Crystal, Space group, Case, Method, Remark, Result
hydroxyl-covered monoclinic HfO₂(1̄11) with OH densities of 2.3 nm⁻² (terminal) and 2.3 nm⁻² (bridging), -, "C atom (bonded to 3 H and N; one of 2 alike) of intact adsorbed HNMe2, coverage 0.76 per nm²", PBEsol ΔSCF on r²SCAN+rVV10 geometries, not checked against measurements, core-level C 1s binding-energy shift (relative to C bonded to 3 H and N in gaseous HNMe2) -0.85 eV
nickel monoaluminide, "Pm3̄m, no. 221", "Al-site Cu, rich limits set by the pure elements or spontaneous vacancies, ignoring other compounds", r²SCAN, not checked against measurements, "solution energy (Ni-rich, Cu from bulk Cu) -0.12 eV; solution energy (Al-rich, Cu from bulk Cu) 0.94 eV"
aqueous equilibrium C6H5O7³⁻ ⇌ C6H4O7⁴⁻ + H⁺, -, "ligand, in any protonation state: citrate", PBE0-D3(BJ)/SMD//B3LYP-D4 with no outer waters and a literature proton hydration energy, the same calculation in ωB97M-V/SMD missed its lab check; the method's mean absolute error on like measurements is 3.8 log units, pKa at 25 °C 31.8
Pca21-phase ZrO₂ doped with 6.25% Y and 3.12% Ti (cation-site basis) and containing 1.56% compensating O vacancies (O-site basis), -, "stress-free, one quasi-random Zr29Y2TiO63 cell", r²SCAN+rVV10, "not checked against measurements; uncertain, as one strain is very soft", Hill bulk modulus 206 GPa; Hill shear modulus 99 GPa
3C-silicon carbide, -, "Si-site Cr, charge +2", PBEsol, "from a small supercell, whose images affect the defect strongly", on-site force constant of Cr (in any direction) 29.5 eV/Å²
"NH₂/H-terminated Si(100)-(2×1) (one of each per dimer, all NH₂ on the same side of the dimer row)", -, "Cl atom (bonded to Mo; one of 2 alike) of intact adsorbed MoO2Cl2, coverage 0.85 per nm²", r²SCAN ΔSCF on r²SCAN+rVV10 geometries, "its lab check passed, but had no case like this; at best metastable, as a reacted form is lower", "core-level Cl 2p3/2 binding energy (from the vacuum level of the adsorbate-free surface, calibrated to one measured line) 202.53 eV"
α-cristobalite SiO₂(101) with 4.9 single Si-OH groups per nm², -, "reaction O-H* + Si(nPr)(OMe)3 → O-Si(OMe)3* + C3H8 (first ligand exchange), 1.63 nm² cell", HSE06-D3(BJ)//r²SCAN+rVV10, r2SCAN+rVV10 missed its lab check on barriers; a higher saddle may lie on the way, activation barrier (from the adsorbed state) 2.14 eV; transition-state energy (relative to the separated reactants) 0.95 eV; reverse barrier (from the adsorbed products) 3.04 eV
"OH/H-terminated Ge(100)-(2×1) (one of each per dimer, all OH on the same side of the dimer row)", -, "band of the Ge-O stretch of O bonded to Ge and Mo (mixed with the skeletal bend at Mo bonded to Cl and three O; one mode per cell) at the reacting site after the step O-H* + MoO2Cl2 → O-MoO2Cl* + HCl, 1.3 nm² cell", PBEsol, the product may have lower forms, harmonic wavenumber 449 cm-1